First-principles data

According to ωB97M-V//r2SCAN+rVV10, the reaction N-H* + Mn(EtCp)2 → N-Mn(EtCp)* + EtCpH (Mn(EtCp)2 = bis(ethylcyclopentadienyl)manganese) on amorphous Si<sub>3</sub>N<sub>4</sub> with 4.3 NH<sub>2</sub> and 4.3 NH per 100 Å² of surface (1.16 nm² surface unit cell) (remark: r2SCAN+rVV10 missed its lab check on barriers; its edge-sharing tetrahedra may be unusually reactive; one patch of a glass that a learned potential made; the gas's spin state is unsure; the slab has a lower form) has an E<sub>TS</sub> relative to the separated reactants of -0.37 eV.

At the rev-vdW-DF2//r2SCAN+rVV10 level, the reaction Hf(NMe2)4 → C8H23HfN4* + H* (by C-H scission; Hf(NMe2)4 = tetrakis(dimethylamido)hafnium) at a full inhibitor layer of bis(dimethylamino)dimethylsilane (bound by SiMe2(NMe2)2 + H* → SiC4H12N* + C2H7N; 1.9 per nm²) on OH-terminated disordered RuO<sub>2</sub> layer on Ru(0001) at 3.8 OH/nm², modelling native ruthenium oxide (1.57 nm² surface unit cell) (remark: not checked against measurements; its electronic state is in doubt; one patch of a glass that a learned potential made) shows an E<sub>TS</sub> relative to the separated reactants of 0.28 eV, an activation barrier from the adsorbed state of 0.98 eV, an E<sub>TS</sub>(inhibited) − E<sub>TS</sub>(uninhibited), each at its best site of 1.84 eV and a reaction energy with the products still adsorbed, referenced to the separated reactants of -1.57 eV.

At the optB88-vdW//r2SCAN+rVV10 level, the reaction [C4H9S]* + TiI4 → I* + [C4H9S]TiI3 at a full inhibitor layer of butanethiol (bound by BuSH → C4H9S* + ½ H2; 5.6 per nm²) on bare (100) face of TiN (1.78 nm² surface unit cell) (remark: not checked against measurements; its electronic state is in doubt; the reference layer relaxed to a lower form; the top may be a constrained point on the way into the layer) shows an E<sub>TS</sub> relative to the separated reactants of 3.41 eV.

According to r2SCAN+rVV10, the reaction HfCp(OMe)3 → Hf(C5H5)(OMe)2* + OMe* (HfCp(OMe)3 = (cyclopentadienyl)trimethoxohafnium) at a full inhibitor layer of aniline (bound by aniline → C6H6N* + ½ H2; 5.4 per nm²) on Cu(111) (clean surface) (1.48 nm² surface unit cell) (remark: not checked against measurements; a structure isn't fully relaxed; a surface atom is drawn up, over an unknown barrier; from a constrained structure, not a true saddle) has an E<sub>TS</sub> relative to the separated reactants of 2.78 eV, an activation barrier from the adsorbed state of 3.31 eV and an E<sub>TS</sub>(inhibited) − E<sub>TS</sub>(uninhibited), each at its best site of 3.53 eV.

According to optB88-vdW//r2SCAN+rVV10, the reaction Hf(NMe2)4 → C8H23HfN4* + H* (by C-H scission; Hf(NMe2)4 = tetrakis(dimethylamido)hafnium) at a full inhibitor layer of benzenethiol (bound by PhSH → C6H5S* + ½ H2; 1.9 per nm²), less one molecule per cell, on Ru(0001) (clean surface) (1.57 nm² surface unit cell) (remark: not checked against measurements) has an E<sub>TS</sub> relative to the separated reactants of -1.75 eV, an activation barrier from the adsorbed state of 0.47 eV, an E<sub>TS</sub>(inhibited) − E<sub>TS</sub>(uninhibited), each at its best site of 0.97 eV and a reaction energy with the products still adsorbed, referenced to the separated reactants of -2.36 eV.

At the ωB97M-V//r2SCAN+rVV10 level, the reaction O-H* + ZrCl4 → O-ZrCl3* + HCl at a full inhibitor layer of (dimethylamino)trimethylsilane (bound by SiMe3(NMe2) + H* → SiC3H9* + C2H7N; 2.5 per nm²) on amorphous HfO<sub>2</sub> with 6.7×10¹⁴ OH/cm² (1.19 nm² surface unit cell) (remark: not checked against measurements; one patch of a glass that a learned potential made) shows an E<sub>TS</sub> relative to the separated reactants of -0.53 eV, an activation barrier from the adsorbed state of 1.02 eV, an E<sub>TS</sub>(inhibited) − E<sub>TS</sub>(uninhibited), each at its best site of 1.13 eV, a reaction energy with the products still adsorbed, referenced to the separated reactants of -0.84 eV and an E(separated products) − E(separated reactants) of -0.60 eV.

At the optB88-vdW//r2SCAN+rVV10 level, the reaction Si(OH)(OtBu)3 → Si(OH)(OtBu)2* + OtBu* (Si(OH)(OtBu)3 = tris(tert-butoxy)(hydroxy)silane) at a full inhibitor layer of butanethiol (bound by BuSH → C4H9S* + ½ H2; 6.1 per nm²), less one molecule per cell, on W(110) (clean surface) (1.48 nm² surface unit cell) (remark: not checked against measurements; a surface atom is drawn up, over an unknown barrier; from a constrained structure, not a true saddle; the reference layer relaxed to a lower form) shows an E<sub>TS</sub> relative to the separated reactants of 6.16 eV, an activation barrier from the adsorbed state of 7.17 eV and an E<sub>TS</sub>(inhibited) − E<sub>TS</sub>(uninhibited), each at its best site of 7.71 eV.

According to optB88-vdW//r2SCAN+rVV10, the reaction CCTBA → Co2(CO)5(C6H10)* + CO (CCTBA = dicobalt hexacarbonyl tert-butylacetylene) at a full inhibitor layer of (dimethylamino)trimethylsilane (bound by SiMe3(NMe2) + H* → SiC3H9* + C2H7N; 2.8 per nm²) on amorphous SiO<sub>2</sub> with 4.1×10¹⁴ OH/cm² (1.45 nm² surface unit cell) (remark: not checked against measurements; from a constrained structure, not a true saddle; one patch of a glass that a learned potential made; the slab has a lower form) has an E<sub>TS</sub> relative to the separated reactants of 3.17 eV, an activation barrier from the adsorbed state of 4.08 eV and an E<sub>TS</sub>(inhibited) − E<sub>TS</sub>(uninhibited), each at its best site of 2.91 eV.

According to rev-vdW-DF2//r2SCAN+rVV10, the reaction [C8H17S]* + MoO2Cl2 → Cl* + [C8H17S]MoO2Cl at a full inhibitor layer of 1-octanethiol (bound by OctSH → C8H17S* + ½ H2; 5.9 per nm²), less one molecule per cell, on bare Mo(110) (1.54 nm² cell) (remark: not checked against measurements; the reference layer relaxed to a lower form; the top may be a constrained point on the way into the layer) has an E<sub>TS</sub> relative to the separated reactants of 0.12 eV.

At the rev-vdW-DF2//r2SCAN+rVV10 level, the reaction O-H* + Ru(EtCp)2 → O-Ru(EtCp)* + EtCpH (Ru(EtCp)2 = bis(ethylcyclopentadienyl)ruthenium) at a full inhibitor layer of (dimethylamino)trimethylsilane (bound by SiMe3(NMe2) + H* → SiC3H9* + C2H7N; 2.8 per nm²) on hydroxylated wurtzite ZnO(0001), with 5.6 bridging OH per nm² (1.44 nm² cell) (remark: not checked against measurements; from a constrained structure, not a true saddle; the polar slab has an unscreened field) shows an E<sub>TS</sub> relative to the separated reactants of 4.61 eV, an activation barrier from the adsorbed state of 5.07 eV and an E<sub>TS</sub>(inhibited) − E<sub>TS</sub>(uninhibited), each at its best site of 3.60 eV.

At the r2SCAN+rVV10 level, the reaction RuCp2 → C10H9Ru* + H* (by C-H scission; RuCp2 = bis(cyclopentadienyl)ruthenium) on Ir(111) (clean surface) (1.02 nm² surface unit cell) (remark: this method missed its lab check on barriers; a higher saddle may lie on the way) shows an E<sub>TS</sub> relative to the separated reactants of -1.12 eV.

At the rev-vdW-DF2//r2SCAN+rVV10 level, the reaction [C6H5N]H* + MoO2(acac)2 → [C6H5N]MoO2(acac)* + Hacac (MoO2(acac)2 = bis(acetylacetonato)dioxomolybdenum) at a full inhibitor layer of aniline (bound by aniline + OH* → C6H6N* + H2O; 4.5 per nm²) on amorphous Al<sub>2</sub>O<sub>3</sub> with 7.2×10¹⁴ OH/cm² (1.11 nm² surface unit cell) (remark: not checked against measurements; from a constrained structure, not a true saddle; one patch of a glass that a learned potential made; the slab has a lower form) shows an E<sub>TS</sub> relative to the separated reactants of 4.10 eV.

According to HSE06-D3(BJ)//r2SCAN+rVV10, the reaction Cl* + PH2(tBu) → PH(tBu)* + HCl (PH2(tBu) = (tert-butyl)phosphine) on Si0.5Ge0.5(100)-(2×1), with one Cl on each dimer atom (1.22 nm² cell) (remark: r2SCAN+rVV10 missed its lab check on barriers; one random arrangement of the alloy) has an E<sub>TS</sub> relative to the separated reactants of 0.28 eV and a largest local barrier along the path, from an on-path minimum of 0.82 eV.

According to HSE06-D3(BJ)//r2SCAN+rVV10, the reaction O-H* + MoO2Cl2 → O-MoO2Cl* + HCl at a full inhibitor layer of butylphosphonic acid (bound by BuPO3H2 → PC4H10O3* + H*; 2.8 per nm²) on model of the native oxide film on cobalt, wurtzite CoO(0001) with bridging OH at a surface density of 5.7 nm⁻² (1.40 nm² surface unit cell) (remark: not checked against measurements; an unconfirmed saddle; its electronic state is in doubt) has an E<sub>TS</sub> relative to the separated reactants of 0.21 eV, an activation barrier from the adsorbed state of 1.49 eV and an E<sub>TS</sub>(inhibited) − E<sub>TS</sub>(uninhibited), each at its best site of 1.74 eV.

At the r2SCAN+rVV10 level, the reaction Zr(NMe2)4 → Zr(NMe2)4* (between the inhibitors; Zr(NMe2)4 = tetrakis(dimethylamido)zirconium) at a full inhibitor layer of butanethiol (bound by BuSH + OH* → C4H9S* + H2O; 3.0 per nm²), less one molecule per cell, on hydroxylated monoclinic ZrO2(-111), with 4.5 bridging OH per nm² (1.33 nm² cell) (remark: not checked against measurements; a lower path may exist; the top may be a constrained point on the way into the layer) shows an E<sub>TS</sub> relative to the separated reactants of -0.85 eV and an activation barrier from the adsorbed state of 0.74 eV.

At the HSE06-D3(BJ)//r2SCAN+rVV10 level, the reaction O-[C5H13O2Si]* + MoO2Cl2 → O-MoO2Cl* + [C5H13O2Si]Cl at a full inhibitor layer of trimethoxy(propyl)silane (bound by Si(nPr)(OMe)3 + H* → SiC5H13O2* + CH4O; 2.0 per nm²) on amorphous WO3 with 4.1 OH per nm² (a model of tungsten's native oxide) (1.46 nm² cell) (remark: not checked against measurements; an unconfirmed saddle; one patch of a glass that a learned potential made) shows an E<sub>TS</sub> relative to the separated reactants of 1.03 eV and an activation barrier from the adsorbed state of 1.77 eV.